GGA-PBEsol gives NaSO2Br in P21/m an incompressibility of 12 GPa.
PET-MAD-S 1.6 (machine-learned potential) gives ordered Sr0.5Ca0.5Te2 in P4/nbm an incompressibility of 36 GPa.